DFT results

hydroxylated monoclinic ZrO₂ (-111) facet with 4.5 μ-OH groups per nm², Zr atom (in C5H5Zr; bonded to 5 C, and to 3 O of the surface) of the adsorbed product of the step O-H* + (O)2Zr(C5H5)(NMe2)* → (O)3Zr(C5H5)* + HNMe2 (earlier: ZrCp(NMe2)3 binds at O-H and loses NMe2 as HNMe2, then the grafted group loses NMe2 as HNMe2 to another O-H), coverage 0.75 per nm² by PBEsol ΔSCF on r2SCAN+rVV10 geometries (remark: not checked against measurements; the product may have lower forms; less sure for a transition metal in a compound) → Zr 3d5/2 BE shift relative to Zr with 3 N and 5 C neighbors in free ZrCp(NMe2)3 molecules 0.41 eV